Compound; Symmetry; Case; Functional; Remark; Result
amorphous ternary oxide containing indium and gallium in a mole ratio of 2 to 1; -; O atom (bonded to 3 In and 1 Ga at 2.01 to 2.37 Å), quenched, defect-free, sample ID 4; LAK on r2SCAN geometries; "such values missed their lab check; a learned potential made the glass"; quadrupole coupling C_Q of ¹⁷O 1.89 MHz
4H-CSi; P6_3mc, No. 186; Sc_Si–F_i, 4H polytype, charge +1, Cs symmetry, atom: the defect's F, with 1 C and 1 Sc as neighbours; DFT-r2SCAN; -; bond angle C-F-Sc 147 degrees
bare (101)-oriented anatase TiO2 substrate; -; ordered monolayer of the carboxylic acid C12H24O3 (R-COOH → RCOO* + H*, R = 11-hydroxyundecyl, H* on a surface anion); BEEF-vdW on rev-vdW-DF2 geometries; "not checked against measurements; a small difference, which magnifies errors"; "reaction energy per added molecule (on going from 2.58 to 3.45 per nm², negative if favourable) -1.9 eV; reaction energy per added molecule (on going from 3.45 to 5.17 per nm², negative if favourable) -1.0 eV"
diffusion of the pair of substitutional Cl and a vacancy on Ir sites along the Σ3 (112)[1-10] symmetric tilt grain boundary in CsCl-type IrAl; -; -; DFT-r2SCAN; "not checked against measurements; a path might leave an antisite behind; a lower path may exist"; "migration barrier (along [11-1]) 5.81 eV; migration barrier in the easiest direction minus the bulk's 0.22 eV; migration barrier in the easiest direction minus the bulk's, plus the segregation energy -1.36 eV"
amorphous mixed oxide of indium, gallium and zinc in the atomic proportions 1:4:1; -; "O atom (bonded to 3 Ga; 3.94 Å from the defect) at interstitial H (charge -1; as a hydroxyl; nearest metals Ga at 2.3 Å, Ga at 2.4 Å, Ga at 2.6 Å, Ga at 2.7 Å and Ga at 2.8 Å)"; DFT-r2SCAN; "such values missed their lab check; a learned potential made the glass; metals trap two of the electrons, and in HSE06 such forms are almost never as stable as charge +1; includes a lasting rearrangement of the glass"; "quadrupole coupling C_Q of ¹⁷O 5.57 MHz; field-gradient asymmetry η 0.13"
hydroxylated wurtzite ZnO(0001) (5.6 bridging OH/nm²); -; "surface O atom (bonded to 2 H and Zn; donating 2 H bonds to O; 0.6 Å above the adsorbate-free surface's top heavy atom) beside reacted HCOOH (split into OH (on Zn) and CHO (on O and Zn)), adsorbate coverage of 0.92 per nm²"; r2SCAN+rVV10; "the slab has an unscreened polarization field; other products may be lower"; "shortest bond length O-H 0.98 Å; longest bond length O-H 1.01 Å; bond length O-Zn 2.07 Å; shortest hydrogen-bond length from H to its acceptor (donated to O) 1.62 Å"
V_Si near the SiO2/4H-SiC(1-100) interface; -; site coordinated to 4 C in the 4H-SiC layer, at a distance of 2.8 Å from interface 1; DFT-r2SCAN; "one site in one model; the same calculation in HSE06 missed its lab check"; "transition level above valence band of 4H-SiC (-1/-2) 1.88 eV; transition level above valence band of 4H-SiC (-2/-3) 2.53 eV"
B1 MgO; -; Pd_Mg, M_tot = 2 μ_B at q = 0, M_tot = 1 μ_B at q = -1; HISS; such values missed their lab check; "vertical emission energy if radiative (electron capture at charge 0) 1.44 eV; vertical photoionization energy (electron release from charge -1) 4.36 eV; vertical emission energy if radiative (hole capture at charge -1) 3.45 eV; vertical photoionization energy (hole release from charge 0) 6.37 eV"
cubic ordered Ga0.25Al0.75P; P-43m, No. 215; Si_Al, ordered alloy, at the chemical-potential limit that minimizes the defect formation energy, μ_Si = -0.25 eV and μ_Al = -1.38 eV referenced to the elements; r2SCAN with HSE06 band edges; not checked against measurements; "formation energy with Fermi level at valence band top (charge +1) -1.22 eV; formation energy with Fermi level at valence band top (charge -1) 3.92 eV; formation energy with Fermi level in mid gap -0.07 eV"
amorphous In-Ga oxide (In:Ga = 1:5); -; "In atom (bonded to 5 O; 3.45 Å from the defect) at an O vacancy (charge 0; the missing O was bonded to 3 Ga; nearest metals Ga at 1.5 Å, Ga at 1.6 Å, Ga at 2.3 Å, In at 3.5 Å and Ga at 3.7 Å)"; DFT-r2SCAN; "not checked against measurements; a learned potential made the glass; with the core hole its sign may differ"; "initial-state In 1s binding-energy shift (relative to its element's mean in the defect-free film) -0.18 eV; initial-state In 1s binding-energy shift (relative to the same atom without the defect) 0.04 eV"
Si(100)-(2×1) slab fully Cl-capped at the dimers, one Cl per dimer atom; -; "etch step Cl(g) → Cl (on its neighbour Si), with none of the surface's bonds parted (the first reaction of Cl• near the C-Si back bond of (*Si)2(*SiCl)CCl; C in place of the reacting Si atom), 1.18 nm² surface cell"; HSE06-D3(BJ)//r2SCAN+rVV10 with a ωB97M-V cluster correction; "not checked against measurements; without the halogen atom's spin-orbit coupling"; adsorption energy before reaction (negative if bound) -0.24 eV
trigonal CTa2; P-3m1, No. 164; Fe_C, chemical potentials bounded by the elemental phases or spontaneous vacancy formation, competing compounds not considered; RPBE on r2SCAN geometries; not checked against measurements; "solution energy (Ta-rich, Fe from bulk Fe) 4.40 eV; solution energy (C-rich, Fe from bulk Fe) 6.38 eV"
Re; P63/mmc; Cd migration by the vacancy mechanism, on Re's site, paired with a vacancy of Re; optB86b-vdW on r2SCAN geometries; the same calculation in r2SCAN missed its lab check on differences between solutes; "activation energy of diffusion with equilibrium vacancies 4.77 eV; activation energy of diffusion at a fixed vacancy concentration 1.43 eV"
bare Ru(0001); -; band of the up-and-down vibration of H bonded to three Ru (one mode per cell) at the reacting site after the step H2O → OH* + H* (H2O dissociates at a bond to H), 1.0 nm² cell; rev-vdW-DF2; "not checked against measurements; the product may have lower forms"; infrared intensity (per cell, field normal to the surface) 0.2 km/mol
polar orthorhombic (Pca21) ZrO2; -; (101) film at -1% biaxial strain, uniform polarization reversal with oxygen crossing the cation planes, through Pbcm; HSE06 on r2SCAN+rVV10 geometries; -; theoretical band gap (at the transition state) 5.52 eV
hexagonal La2O3, clean (0001) surface; -; ordered monolayer of the carboxylic acid C13H26O2 (R-COOH → RCOO* + H*, R = dodecyl, H* on a surface anion), 2.99 molecules/nm², 2 per cell; optB88-vdW on rev-vdW-DF2 geometries; "not checked against measurements; includes a rearrangement of the surface"; reaction energy per molecule (from the uncoated surface and the gas, negative if favourable) -3.25 eV
Cl on O's site in amorphous Ga-Zn oxide (Ga:Zn = 2:1); -; mean over sites; DD-PBE0; "a learned potential made the glass; not checked against measurements"; "reaction energy of filling the O vacancy (negative if favourable) (from ½Cl2, charge 0 when empty and +1 when filled, Fermi level at the conduction band minimum) -0.99 eV; reaction energy of filling the O vacancy (negative if favourable) (from ½Cl2, charge +2 when empty and +1 when filled, Fermi level at the conduction band minimum) -3.07 eV"
TiSi2; Fddd; randomly placed Cr atoms on Ti sites, 2.9 per 100 lattice sites, or 9% of the Ti sites; DFT-PBEsol; -; "typical distance from Cr to the nearest Cr 4.41 Å; typical distance from Cr to the nearest Ti 3.16 Å; typical distance from Cr to the nearest Si 2.47 Å; typical distance from Ti to the nearest Ti 3.15 Å; typical distance from Ti to the nearest Si 2.52 Å; typical distance from Si to the nearest Si 2.50 Å"
cubic ordered Mg0.25Zn0.75Se; P-43m, No. 215; Ge_Zn, chemically ordered alloy; DD-RSH-CAM; -; "distance from the Ge atom to its nearest neighbour, Se (charge +2) 2.37 Å; displacement of the Ge atom from the lattice site (charge +2) 0.01 Å; distance from the Ge atom to its nearest neighbour, Se (charge +1) 2.53 Å; displacement of the Ge atom from the lattice site (charge +1) 0.00 Å; distance from the Ge atom to its nearest neighbour, Se (charge 0) 2.65 Å; displacement of the Ge atom from the lattice site (charge 0) 0.02 Å"
corundum (Al2O3); -; F_O–Hf_Al, global-minimum configuration found for each charge state; DFT-HSE06; "the supercell may bias an open shell's anisotropy; its two charges lie on unlike sites or axes; not checked against measurements"; "transition level above the valence band top at a hydrostatic volume change of -1.5% (+1/0) 6.466 eV; transition level above the valence band top at a hydrostatic volume change of +1.5% (+1/0) 6.252 eV; transition level above the valence band top at +2% biaxial strain in the (001) plane (+1/0) 5.711 eV; transition level above the valence band top at -1% strain under uniaxial stress along [100] in the most favourable orientation (+1/0) 6.457 eV; transition level above the valence band top at +1% strain under uniaxial stress along [100] in the most favourable orientation (+1/0) 6.287 eV"
clean InAs(110) slab; -; "Cl atom (in Cl3Hf; bonded to Hf; Cl-Hf 2.33 Å; one of 2 alike) of the adsorbed product of the step HfCl4 → HfCl3* + Cl*, adsorbate coverage of 0.64 per nm²"; r2SCAN ΔSCF on r2SCAN+rVV10 geometries; "its lab check passed, but had no case like this; the product may have lower forms"; core-level Cl 2p3/2 binding energy (from the vacuum level of the adsorbate-free surface, calibrated to one measured line) 204.66 eV
extra tungsten atom in a borosilicate glass with four B to 15 Si atoms; -; q = 0, cell-to-cell mean; DFT-r2SCAN; the glass is a bond-switching model; "Bader charge of W (at the start of migration) 1.42 e; net spin moment (at the start of migration) 1 μB; distance from W to its nearest atom (at the start of migration) 1.85 Å; strain energy of the glass (at the start of migration) 11.79 eV"
cleavage of H from cyclo[CH2CHCHCH2CHCHCHCH]*, yielding cyclo[CCH2CHCHCHCHCH2CH]* and H*, on the (101) facet of Al/Cu-terminated θ-CuAl2; -; -; RPBE//rev-vdW-DF2; -; energy of the transition state relative to the gas-phase reactant 1.61 eV
COOH adsorbed on Al-terminated Ni2Al3(10-11); -; -; r2SCAN+rVV10//rev-vdW-DF2; the same calculation in rev-vdW-DF2 missed its lab check; formation energy (against H2O(g), CH4(g) and H2(g)) 0.64 eV